First-principles data

- MgAl2O4 spinel (Fd-3m), Se on O's site: HSE06 d_min(Se–O), q = +4 1.81 angstrom, Δr(Se) from the lattice site, q = +4 1.26 angstrom, d_min(Se–O), q = +2 1.92 angstrom, Δr(Se) from the lattice site, q = +2 0.65 angstrom, d_min(Se–Al), q = +1 2.37 angstrom, Δr(Se) from the lattice site, q = +1 0.57 angstrom